Calculated properties

Compound  Space group  Case  Theory  Length of the most stretched Ga–O bond at 7.8% tensile strain [Å]  Length of the most stretched Ga–O bond at 8.1% tensile strain [Å]  Length of the most stretched Ga–O bond at 8.4% tensile strain [Å]  Length of the most stretched Ga–O bond at 8.8% tensile strain [Å]  Length of the most stretched Ga–O bond at 10% tensile strain [Å]
Ga2O3  C2/m  β-gallia-type structure, axes b < c < a, β = 104°, in tension along [001], other stresses relaxed  DFT (r2SCAN)  2.013  2.022  2.035  2.048  2.100